Computed values

We ran harmonic transition-state theory on RPBE//rev-vdW-DF2 on the reaction Co(tmeda)(C2H5)Cl* → Co(tmeda)Cl* + C2H5* on Al/Co-terminated CoAl(110) (tmeda: tetramethylethylenediamine) (remark: the program warned about an electronic state; a lower path, on which other bonds change too, may exist; no saddle, as the path falls straight to the products) and found that its log10 of the forward rate constant in s⁻¹ at 200 °C is 11.9, its log10 of the forward rate constant in s⁻¹ at 300 °C is 12.2 and its log10 of the forward rate constant in s⁻¹ at 400 °C is 12.4.

When the reaction Al(C2H5)2* + RhCl(CO)2* → Al(C2H5)2Cl* + Rh(CO)2* on the Al/Rh-terminated RhAl(110) surface is calculated with harmonic transition-state theory on rev-vdW-DF2 (remark: this method missed its lab check on barriers), the log₁₀(k1/s⁻¹), forward step, per site with θ = 1 for each adsorbed reactant, T = 200 °C is 11.7, the log₁₀(k1/s⁻¹), forward step, per site with θ = 1 for each adsorbed reactant, T = 300 °C is 12.2, the log₁₀(k1/s⁻¹), forward step, per site with θ = 1 for each adsorbed reactant, T = 400 °C is 12.5 and the log10(k_rev/s⁻¹) at 300 °C, per site at unit coverages is 5.3.

When *IrH(PF3) → *Ir(PF3) + *H on the Al/Ir-terminated IrAl(110) facet is calculated with harmonic transition-state theory on optB88-vdW//rev-vdW-DF2 (remark: the same calculation in rev-vdW-DF2 missed its lab check on barriers), the log10 of the forward rate constant in s⁻¹ at 200 °C is 9.1, the log10 of the forward rate constant in s⁻¹ at 300 °C is 9.9, the log10 of the forward rate constant in s⁻¹ at 400 °C is 10.4 and the log10(k_rev/s⁻¹) at 300 °C, per site at unit coverages is 10.8.

When the reaction cyclo[CH2CH2CH2CHCHCH]* → chd* + H* on Si-terminated Mo3Si(110) (chd: 1,3-cyclohexadiene) is calculated with harmonic transition-state theory on r2SCAN+rVV10//rev-vdW-DF2 (remark: the same calculation in rev-vdW-DF2 missed its lab check on barriers), the log10 of the forward rate constant in s⁻¹ at 200 °C is 2.3, the log10 of the forward rate constant in s⁻¹ at 300 °C is 4.2, the log10 of the forward rate constant in s⁻¹ at 400 °C is 5.5 and the log10(k_rev/s⁻¹) at 300 °C, per site at unit coverages is 7.8.

We ran harmonic transition-state theory on r2SCAN+rVV10//rev-vdW-DF2 on the reaction OH* → H* + O* on Ru(10-15) (remark: the same calculation in rev-vdW-DF2 missed its lab check on barriers) and found that its log10 of the forward rate constant in s⁻¹ at 200 °C is 4.7, its log10 of the forward rate constant in s⁻¹ at 300 °C is 6.1, its log10 of the forward rate constant in s⁻¹ at 400 °C is 7.1 and its log10(k_rev/s⁻¹) at 300 °C, per site at unit coverages is 1.7.

We ran harmonic transition-state theory on r2SCAN+rVV10//rev-vdW-DF2 on the reaction Ta(HF)NF2* → TaNF2* + HF* on N-terminated ε-TaN(10-11) (remark: the same calculation in rev-vdW-DF2 missed its lab check on barriers; freeing the products takes more than this barrier; a reactant or product has no intact minimum; further bonds break past the saddle) and found that its log10 of the forward rate constant in s⁻¹ at 200 °C is 11.7, its log10 of the forward rate constant in s⁻¹ at 300 °C is 11.9 and its log10 of the forward rate constant in s⁻¹ at 400 °C is 12.1.

When BBB(ads) → B2(ads) + B(ads) on Si-terminated C54-phase TiSi2(111) is calculated with harmonic transition-state theory on RPBE//rev-vdW-DF2 (remark: the surface itself rearranges; only an estimate, as no saddle converged), the log10 of the forward rate constant in s⁻¹ at 200 °C is 7.0, the log10 of the forward rate constant in s⁻¹ at 300 °C is 8.0, the log10 of the forward rate constant in s⁻¹ at 400 °C is 8.8 and the log10(k_rev/s⁻¹) at 300 °C, per site at unit coverages is 6.0.

We ran harmonic transition-state theory on rev-vdW-DF2 on the reaction Ir(Me-amd)(CO)2* + O* → Ir(CH3NC(CH3)NCH2)(CO)2* + OH* on Ir(111) (Me-amd: N,N'-dimethylacetamidinate) (remark: this method missed its lab check on barriers) and found that its log₁₀(k1/s⁻¹), forward step, per site with θ = 1 for each adsorbed reactant, T = 200 °C is 0.0, its log₁₀(k1/s⁻¹), forward step, per site with θ = 1 for each adsorbed reactant, T = 300 °C is 2.1, its log₁₀(k1/s⁻¹), forward step, per site with θ = 1 for each adsorbed reactant, T = 400 °C is 3.6 and its log10(k_rev/s⁻¹) at 300 °C, per site at unit coverages is 3.4.

We ran harmonic transition-state theory on RPBE//rev-vdW-DF2 on the reaction SiH4* → SiH3* + H* on Mo(110) precovered with 8.9 Cl per nm² (1.12 nm² cell) (remark: an adsorbed state may be short-lived; it may split as it lands; the layer rearranges into a higher form than its reference, and a lower one may exist; the barrier may be far too high, as the top wasn't joined to the reactant; getting through the layer probably has a higher barrier; no saddle, as the path falls straight to the products; the reactant is unbound in this method, so this means little) and found that its log10 of the forward rate constant in s⁻¹ at 200 °C is -3.0, its log10 of the forward rate constant in s⁻¹ at 300 °C is -0.8 and its log10 of the forward rate constant in s⁻¹ at 400 °C is 0.8.

When the reaction Rh(hfac)(CO)* → Rh(hfac)* + CO* on Rh(211) (hfac: hexafluoroacetylacetonate) is calculated with harmonic transition-state theory on rev-vdW-DF2 (remark: this method missed its lab check on barriers), the log10 of the forward rate constant in s⁻¹ at 200 °C is 11.4, the log10 of the forward rate constant in s⁻¹ at 300 °C is 11.7, the log10 of the forward rate constant in s⁻¹ at 400 °C is 11.9 and the log10(k_rev/s⁻¹) at 300 °C, per site at unit coverages is 10.9.

We ran harmonic transition-state theory on optB88-vdW//rev-vdW-DF2 on the reaction CCCC* → CCC* + C* on Co/Si-terminated CoSi(100) (remark: the same calculation in rev-vdW-DF2 missed its lab check on barriers; the surface itself rearranges) and found that its log10 of the forward rate constant in s⁻¹ at 200 °C is 1.7, its log10 of the forward rate constant in s⁻¹ at 300 °C is 3.5, its log10 of the forward rate constant in s⁻¹ at 400 °C is 4.8 and its log10(k_rev/s⁻¹) at 300 °C, per site at unit coverages is 7.9.

We ran harmonic transition-state theory on rev-vdW-DF2 on the reaction CH3C* → CH2C* + H* on W(110) (remark: this method missed its lab check on barriers) and found that its log10 of the forward rate constant in s⁻¹ at 200 °C is 7.0, its log10 of the forward rate constant in s⁻¹ at 300 °C is 7.9, its log10 of the forward rate constant in s⁻¹ at 400 °C is 8.5 and its log10(k_rev/s⁻¹) at 300 °C, per site at unit coverages is 7.1.